Computed values

HfO2 in the antipolar Pbca structure, dual-substituted on the cation sublattice with 3.12% Al and 3.12% P (stress-free, one quasi-random Hf30AlPO64 cell) was studied in HSE06 on r²SCAN+rVV10 geometries (remark: not checked against measurements; a more distorted form of the stress-free polar phase is lower), where its energy of the highest filled state with respect to the polar Pca2_1 phase's, with the anions as the alignment reference equals -0.01 eV and its conduction-band offset relative to the polar Pca21 phase (anion-aligned) equals -0.19 eV.

Gd-doped tetragonal (P42/nmc) Hf0.75Zr0.25O2 with Gd on 12.5% of cation sites and compensating vacancies on 3.12% of O sites (stress-free, one quasi-random Hf21Zr7Gd4O62 cell) was studied in HSE06 on r²SCAN+rVV10 geometries (remark: not checked against measurements; nearer to cubic than to tetragonal; 4f levels left out), where its energy of the highest filled state with respect to the polar Pca2_1 phase's, with the anions as the alignment reference equals -0.01 eV and its conduction-band offset relative to the polar Pca21 phase (anion-aligned) equals 0.39 eV.